Relaxed structures from a DFT study of the reaction Ga (adatom) + Si (top layer) → Ga (top layer) + Si (adatom) (an adatom's exchange into the top layer) on clean Si(001)-2×1, strained by −1.5% in its plane

They can include metastable forms and reference structures, such as a clean host or a free molecule. Learned potentials proposed many of the starting structures, and made any amorphous part.

A slab (GaH32Si112, net moment 1 μB), relaxed in r2SCAN+rVV10 with the first 64 atoms held:
145
Lattice="15.1441 0 0 0 15.1441 0 0 0 22.5" pbc="T T F"
H 1.893 0.771 6
H 5.679 0.771 6
H 9.465 0.771 6
H 13.251 0.771 6
H 1.893 3.015 6
H 5.679 3.015 6
H 9.465 3.015 6
H 13.251 3.015 6
H 1.893 4.557 6
H 5.679 4.557 6
H 9.465 4.557 6
H 13.251 4.557 6
H 1.893 6.801 6
H 5.679 6.801 6
H 9.465 6.801 6
H 13.251 6.801 6
H 1.893 8.343 6
H 5.679 8.343 6
H 9.465 8.343 6
H 13.251 8.343 6
H 1.893 10.587 6
H 5.679 10.587 6
H 9.465 10.587 6
H 13.251 10.587 6
H 1.893 12.129 6
H 5.679 12.129 6
H 9.465 12.129 6
H 13.251 12.129 6
H 1.893 14.373 6
H 5.679 14.373 6
H 9.465 14.373 6
H 13.251 14.373 6
Si 1.893 1.893 6.98
Si 5.679 1.893 6.98
Si 9.465 1.893 6.98
Si 13.251 1.893 6.98
Si 1.893 5.679 6.98
Si 5.679 5.679 6.98
Si 9.465 5.679 6.98
Si 13.251 5.679 6.98
Si 1.893 9.465 6.98
Si 5.679 9.465 6.98
Si 9.465 9.465 6.98
Si 13.251 9.465 6.98
Si 1.893 13.251 6.98
Si 5.679 13.251 6.98
Si 9.465 13.251 6.98
Si 13.251 13.251 6.98
Si 0 1.893 8.354
Si 3.786 1.893 8.354
Si 7.572 1.893 8.354
Si 11.358 1.893 8.354
Si 0 5.679 8.354
Si 3.786 5.679 8.354
Si 7.572 5.679 8.354
Si 11.358 5.679 8.354
Si 0 9.465 8.354
Si 3.786 9.465 8.354
Si 7.572 9.465 8.354
Si 11.358 9.465 8.354
Si 0 13.251 8.354
Si 3.786 13.251 8.354
Si 7.572 13.251 8.354
Si 11.358 13.251 8.354
Si 3.806 0.001 9.732
Si 7.513 0.002 9.732
Si 11.367 0.002 9.733
Si 15.078 0.001 9.727
Si 3.842 3.781 9.717
Si 7.556 3.784 9.722
Si 11.425 3.781 9.722
Si 15.126 3.785 9.724
Si 3.804 7.575 9.72
Si 7.527 7.571 9.727
Si 11.394 7.578 9.717
Si 15.085 7.573 9.725
Si 3.842 11.359 9.724
Si 7.551 11.357 9.725
Si 11.405 11.354 9.735
Si 15.117 11.359 9.725
Si 1.863 0.003 11.004
Si 9.434 0.008 11.026
Si 1.92 3.785 11
Si 9.495 3.764 10.995
Si 1.87 7.574 11.002
Si 9.466 7.577 10.996
Si 9.473 11.347 11.024
Si 1.913 11.362 10.999
Si 5.656 0.005 11.205
Si 13.218 0.006 11.197
Si 5.698 3.767 11.173
Si 13.284 3.783 11.192
Si 5.656 7.579 11.177
Si 13.232 7.575 11.197
Si 5.703 11.368 11.188
Si 13.271 11.36 11.197
Si 1.904 5.679 12.344
Si 9.59 5.671 12.291
Si 1.886 9.47 12.343
Si 1.889 13.253 12.348
Si 1.888 1.897 12.351
Si 9.453 1.9 12.381
Si 9.481 9.443 12.37
Si 9.459 13.248 12.358
Si 5.686 1.9 12.632
Si 13.237 1.897 12.62
Si 5.648 5.67 12.56
Si 13.265 5.676 12.606
Si 5.652 9.471 12.599
Si 13.244 9.47 12.619
Si 5.679 13.252 12.621
Si 13.244 13.255 12.614
Si 7.718 5.678 13.662
Si 0.088 1.783 13.894
Si 7.675 1.819 13.923
Si 3.687 2.008 13.891
Si 11.253 2.034 13.913
Si 3.697 5.561 13.893
Si 11.292 5.558 13.885
Si 0.108 5.787 13.883
Si 0.094 9.353 13.889
Si 7.637 9.444 13.879
Si 3.677 9.588 13.889
Si 11.251 9.55 13.895
Si 3.685 13.139 13.891
Si 11.255 13.161 13.894
Si 0.09 13.362 13.89
Si 7.665 13.382 13.908
Si 2.793 0.003 14.628
Si 10.365 0.027 14.635
Si 0.988 3.783 14.638
Si 2.802 7.572 14.62
Si 0.985 11.358 14.631
Si 8.604 11.406 14.662
Si 8.473 3.805 14.883
Si 8.346 7.516 15.006
Si 10.729 7.542 14.966
Si 0.58 0 15.386
Si 8.154 0.018 15.392
Si 3.21 3.784 15.396
Si 10.844 3.82 15.436
Si 0.591 7.568 15.38
Si 3.2 11.363 15.396
Si 10.813 11.361 15.374
Ga 7.788 5.592 16.468

A slab (GaH32Si112, net moment 1 μB), relaxed in r2SCAN+rVV10 with the first 64 atoms held:
145
Lattice="15.1441 0 0 0 15.1441 0 0 0 22.5" pbc="T T F"
H 1.893 0.771 6
H 5.679 0.771 6
H 9.465 0.771 6
H 13.251 0.771 6
H 1.893 3.015 6
H 5.679 3.015 6
H 9.465 3.015 6
H 13.251 3.015 6
H 1.893 4.557 6
H 5.679 4.557 6
H 9.465 4.557 6
H 13.251 4.557 6
H 1.893 6.801 6
H 5.679 6.801 6
H 9.465 6.801 6
H 13.251 6.801 6
H 1.893 8.343 6
H 5.679 8.343 6
H 9.465 8.343 6
H 13.251 8.343 6
H 1.893 10.587 6
H 5.679 10.587 6
H 9.465 10.587 6
H 13.251 10.587 6
H 1.893 12.129 6
H 5.679 12.129 6
H 9.465 12.129 6
H 13.251 12.129 6
H 1.893 14.373 6
H 5.679 14.373 6
H 9.465 14.373 6
H 13.251 14.373 6
Si 1.893 1.893 6.98
Si 5.679 1.893 6.98
Si 9.465 1.893 6.98
Si 13.251 1.893 6.98
Si 1.893 5.679 6.98
Si 5.679 5.679 6.98
Si 9.465 5.679 6.98
Si 13.251 5.679 6.98
Si 1.893 9.465 6.98
Si 5.679 9.465 6.98
Si 9.465 9.465 6.98
Si 13.251 9.465 6.98
Si 1.893 13.251 6.98
Si 5.679 13.251 6.98
Si 9.465 13.251 6.98
Si 13.251 13.251 6.98
Si 0 1.893 8.354
Si 3.786 1.893 8.354
Si 7.572 1.893 8.354
Si 11.358 1.893 8.354
Si 0 5.679 8.354
Si 3.786 5.679 8.354
Si 7.572 5.679 8.354
Si 11.358 5.679 8.354
Si 0 9.465 8.354
Si 3.786 9.465 8.354
Si 7.572 9.465 8.354
Si 11.358 9.465 8.354
Si 0 13.251 8.354
Si 3.786 13.251 8.354
Si 7.572 13.251 8.354
Si 11.358 13.251 8.354
Si 3.799 0 9.719
Si 7.513 0.001 9.724
Si 15.082 0.008 9.723
Si 3.843 3.78 9.721
Si 7.56 3.785 9.732
Si 11.405 3.783 9.733
Si 15.12 3.783 9.727
Si 3.799 7.575 9.716
Si 7.529 7.575 9.736
Si 11.366 7.576 9.74
Si 15.093 7.574 9.709
Si 3.854 11.357 9.724
Si 7.562 11.355 9.732
Si 11.405 11.354 9.736
Si 15.13 11.362 9.72
Si 11.383 15.141 9.718
Si 1.864 0.003 10.999
Si 9.451 0 10.993
Si 1.916 3.788 11
Si 9.487 3.792 11.036
Si 1.867 7.573 10.999
Si 9.483 11.312 11.045
Si 1.923 11.362 10.997
Si 9.439 7.56 11.059
Si 13.224 0.036 11.191
Si 5.699 3.771 11.182
Si 13.268 3.799 11.192
Si 5.648 7.579 11.164
Si 13.247 7.588 11.162
Si 5.712 11.344 11.194
Si 13.282 11.374 11.178
Si 5.644 15.141 11.181
Si 1.881 1.894 12.345
Si 1.888 5.681 12.346
Si 1.909 9.469 12.34
Si 9.438 13.236 12.335
Si 1.892 13.255 12.342
Si 9.431 1.876 12.359
Si 9.495 5.666 12.407
Si 9.491 9.45 12.454
Si 5.671 1.875 12.613
Si 13.229 1.923 12.639
Si 5.64 5.686 12.555
Si 13.264 5.703 12.579
Si 5.694 9.443 12.611
Si 13.289 9.483 12.575
Si 5.658 13.248 12.595
Si 13.285 13.282 12.58
Si 7.608 5.575 13.809
Si 11.286 13.285 13.823
Si 7.669 1.688 13.882
Si 0.089 1.793 13.895
Si 3.68 2.005 13.885
Si 11.215 2.02 13.932
Si 3.689 5.567 13.877
Si 0.088 5.807 13.881
Si 11.325 5.84 13.887
Si 0.111 9.355 13.873
Si 11.36 9.361 13.9
Si 3.702 9.575 13.878
Si 3.682 13.143 13.888
Si 7.635 13.345 13.878
Si 0.104 13.377 13.893
Si 7.632 9.243 13.971
Si 2.789 0.004 14.631
Si 0.982 3.805 14.624
Si 2.802 7.573 14.618
Si 8.426 11.296 14.558
Si 0.989 11.361 14.619
Si 10.261 0.051 14.666
Si 8.115 3.674 14.979
Ga 8.825 7.306 15.015
Si 10.706 11.341 14.955
Si 10.68 3.966 15.143
Si 0.574 0.011 15.396
Si 3.2 3.791 15.378
Si 0.586 7.581 15.379
Si 3.206 11.355 15.377
Si 8.057 15.086 15.438
Si 11.192 7.602 15.452
Si 9.14 4.899 16.626

A slab (GaH32Si112, net moment 1 μB), relaxed in r2SCAN+rVV10 with the first 64 atoms held:
145
Lattice="15.1441 0 0 0 15.1441 0 0 0 25" pbc="T T F"
H 1.893 0.771 6
H 5.679 0.771 6
H 9.465 0.771 6
H 13.251 0.771 6
H 1.893 3.015 6
H 5.679 3.015 6
H 9.465 3.015 6
H 13.251 3.015 6
H 1.893 4.557 6
H 5.679 4.557 6
H 9.465 4.557 6
H 13.251 4.557 6
H 1.893 6.801 6
H 5.679 6.801 6
H 9.465 6.801 6
H 13.251 6.801 6
H 1.893 8.343 6
H 5.679 8.343 6
H 9.465 8.343 6
H 13.251 8.343 6
H 1.893 10.587 6
H 5.679 10.587 6
H 9.465 10.587 6
H 13.251 10.587 6
H 1.893 12.129 6
H 5.679 12.129 6
H 9.465 12.129 6
H 13.251 12.129 6
H 1.893 14.373 6
H 5.679 14.373 6
H 9.465 14.373 6
H 13.251 14.373 6
Si 1.893 1.893 6.98
Si 5.679 1.893 6.98
Si 9.465 1.893 6.98
Si 13.251 1.893 6.98
Si 1.893 5.679 6.98
Si 5.679 5.679 6.98
Si 9.465 5.679 6.98
Si 13.251 5.679 6.98
Si 1.893 9.465 6.98
Si 5.679 9.465 6.98
Si 9.465 9.465 6.98
Si 13.251 9.465 6.98
Si 1.893 13.251 6.98
Si 5.679 13.251 6.98
Si 9.465 13.251 6.98
Si 13.251 13.251 6.98
Si 0 1.893 8.354
Si 3.786 1.893 8.354
Si 7.572 1.893 8.354
Si 11.358 1.893 8.354
Si 0 5.679 8.354
Si 3.786 5.679 8.354
Si 7.572 5.679 8.354
Si 11.358 5.679 8.354
Si 0 9.465 8.354
Si 3.786 9.465 8.354
Si 7.572 9.465 8.354
Si 11.358 9.465 8.354
Si 0 13.251 8.354
Si 3.786 13.251 8.354
Si 7.572 13.251 8.354
Si 11.358 13.251 8.354
Si 7.513 0.003 9.727
Si 11.384 0 9.719
Si 15.075 0.006 9.731
Si 3.839 3.779 9.716
Si 7.555 3.786 9.728
Si 11.404 3.784 9.73
Si 15.126 3.78 9.719
Si 3.804 7.577 9.718
Si 7.527 7.573 9.733
Si 11.37 7.574 9.734
Si 15.09 7.578 9.714
Si 3.853 11.357 9.724
Si 7.563 11.355 9.734
Si 11.404 11.353 9.739
Si 15.132 11.364 9.719
Si 3.8 15.142 9.724
Si 1.862 0 11.002
Si 9.454 -0.001 10.993
Si 1.915 3.784 10.999
Si 9.483 3.788 11.029
Si 1.87 7.576 10.996
Si 9.442 7.567 11.043
Si 9.482 11.321 11.05
Si 1.924 11.364 10.999
Si 13.214 0.024 11.207
Si 5.693 3.762 11.175
Si 13.277 3.78 11.176
Si 5.653 7.591 11.173
Si 13.239 7.6 11.171
Si 5.711 11.351 11.193
Si 13.287 11.386 11.176
Si 5.648 15.13 11.189
Si 1.879 1.893 12.346
Si 1.892 5.681 12.338
Si 1.907 9.469 12.34
Si 9.457 13.251 12.341
Si 9.431 1.881 12.355
Si 9.483 5.675 12.389
Si 9.483 9.43 12.438
Si 1.891 13.253 12.351
Si 5.616 5.68 12.538
Si 13.304 5.687 12.546
Si 5.668 1.87 12.612
Si 13.224 1.921 12.645
Si 5.697 9.463 12.622
Si 13.28 9.504 12.584
Si 5.679 13.238 12.614
Si 13.25 13.272 12.612
Si 7.584 5.548 13.777
Si 11.358 5.737 13.823
Si 7.669 1.664 13.876
Si 0.086 1.79 13.898
Si 3.678 2.001 13.885
Si 11.204 2.005 13.935
Si 3.681 5.564 13.878
Si 0.103 5.802 13.877
Si 0.11 9.365 13.872
Si 3.7 9.581 13.883
Si 11.328 9.601 13.885
Si 3.69 13.138 13.894
Si 11.251 13.198 13.878
Si 7.67 13.315 13.889
Si 0.093 13.371 13.895
Si 7.641 9.338 13.985
Si 0.989 3.796 14.624
Si 2.8 7.577 14.616
Si 8.611 11.33 14.614
Si 0.994 11.367 14.627
Si 2.791 15.141 14.633
Si 10.283 0.011 14.666
Si 8.109 3.662 14.95
Ga 8.619 7.338 14.988
Si 10.991 7.643 15.08
Si 10.656 3.953 15.162
Si 0.576 0.006 15.393
Si 3.205 3.787 15.383
Si 0.584 7.584 15.375
Si 3.209 11.356 15.389
Si 10.816 11.397 15.351
Si 8.077 15.074 15.431
Si 9.074 4.947 16.584
